Computed values

Crystal & System & Theory & Remark & Binding energy of F relative to a free F atom (positive if bound), charge state +3 before and after binding [eV] & E$_{bind}$ of F (isolated-atom reference, positive = stable against loss of the atom), E$_{F}$ at the amorphous InGaZnO$_{4}$ CBM [eV] \\
\hline
C on O's site with added F near the interface of amorphous HfO2 on amorphous InGaZnO4 & 0.9 Å into the amorphous InGaZnO4 from interface 1 & r2SCAN & one site in one model; includes a wider rearrangement of the stack; an unsure charge correction; not checked against measurements & 5.04 & 4.74 \\